Computed values

## ordered NaBr₀.₂I₀.₈(001) surface [I4/mmm, No. 139], film thickness 15.8 Å
optPBE-vdW results
electron affinity (EA): 2.49 eV

## ordered In₀.₂₅Al₀.₇₅Sb(010) surface [Cm, No. 8], film thickness 4.4 Å
r2SCAN results
electron affinity (EA): 3.66 eV

## ordered PbS₀.₆Se₀.₂Te₀.₂(100) surface [Imm2, No. 44], film thickness 4.3 Å
HISS+SOC results
electron affinity (EA): 3.52 eV

## B₄P₂AsSb(010) surface [Cm, No. 8], film thickness 8.4 Å
PBEsol results
electron affinity (EA): 4.95 eV

## HfZrS4, neutral Zr vacancy in a sheet, 24-atom cell
PBEsol results
electron affinity (EA): 5.27 eV

## SrAgBi [F-43m], (110) surface, 7.5 Å film
TM results
electron affinity (EA): 3.41 eV

## ordered As₂S₁.₅Te₁.₅, Se-for-Te substitution (6-fold site) in a sheet, 1-in-6 replacement
PBEsol+D3(BJ) results
remark: doubtful
electron affinity (EA): 4.99 eV

## HfPt₂S₃Se₃ [Cm, No. 8], sheet, 3L
vdW-DF-C09 results
remark: doubtful
electron affinity (EA): 5.29 eV

## CsUAgSe3 [Cmcm], (110) surface, 4.0 Å film
HSE06 results
electron affinity (EA): 2.96 eV

## ordered InGa₀.₅Al₀.₅Se₃(010) surface [C2/c, No. 15], film thickness 8.2 Å
HLE16 results
electron affinity (EA): 5.99 eV

## ordered HfS₀.₅Se₁.₅, sheet
HLE17 results
electron affinity (EA): 6.27 eV

## RaMg₂S₃(010) surface [Immm, No. 71], film thickness 5.2 Å
HISS results
electron affinity (EA): 2.04 eV

## CsLiSnCl₆(11-20) surface [P312, No. 149], film thickness 6.5 Å
HSE06 results
electron affinity (EA): 3.80 eV

## Mg₂TaN₃(110) surface [C2/c, No. 15], film thickness 14.9 Å
vdW-DF-C09 results
electron affinity (EA): 2.33 eV

## Na₄InBr₅(100) surface [I4/m, No. 87], film thickness 4.8 Å
PBEsol results
electron affinity (EA): 2.49 eV

## Ba₃NF₃(010) surface [P2₁/m, No. 11], film thickness 10.0 Å
r²SCAN+D3(BJ)-ATM+SOC results
electron affinity (EA): 0.92 eV

## orthorhombic silicon diarsenide, sheet, 1-layer-thick film
PBEsol+D3 results
electron affinity (EA): 3.94 eV

## beta-NaFeO2-type lithium thioindate(100) surface, film thickness 6.9 Å
PBEsol results
electron affinity (EA): 4.16 eV

## Cd4HgS4Se [R3m], (11-20) surface, 6.2 Å film
HISS+SOC results
electron affinity (EA): 3.84 eV

## Cd3HgZnS5 [R3m], (11-20) surface, 6.1 Å film
PBEsol+D3 results
electron affinity (EA): 3.84 eV

## Hg₃STe₂(100) surface [Cmc2₁, No. 36], film thickness 13.4 Å
HSE03 results
electron affinity (EA): 4.47 eV

## PbSnSTe [P21/m], (010) surface, 8.6 Å film
PBEsol results
remark: doubtful: this method may have relaxed the cell to another structure than the given one
electron affinity (EA): 3.73 eV

## NiV₂O₆ (nickel metavanadate) [Amm2, No. 38], (010) surface, film thickness 10.7 Å
r²SCAN+rVV10 results
electron affinity (EA): 6.38 eV

## Sc2CF2 [R-3m], sheet, 3 layers
vdW-DF2 results
electron affinity (EA): 4.23 eV